First-principles data

1. unsaturated bond on a Ge atom bonded to three other Ge atoms, close to the interface of Al2O3 on Ge(001), 0.6 Å into the Ge from interface 2, the lower (001) face of Ge against Al2O3, total charge -1, reaction: Ge-H + H in a bond of the channel → bare Ge + H2: HISS (remark: one path at one site in one model; the bonds that change differ from those named; not checked against measurements) energy of the initial state relative to the neutral dangling bond alone, H2 in the gas and an electron at the conduction edge of Ge 0.32 eV, energy of the transition state relative to the neutral dangling bond alone, H2 in the gas and an electron at the conduction edge of Ge 1.16 eV